Crystal & Case & Functional & Phonon frequency below which 50% of the heat is carried for a grain size of 100 nm [cm-1] & Phonon frequency below which 90% of the heat is carried for a grain size of 100 nm [cm-1] \\
\hline
low-temperature 2H-barium manganite & at a temperature of 600 K & r2SCAN+U & 237 & 444 \\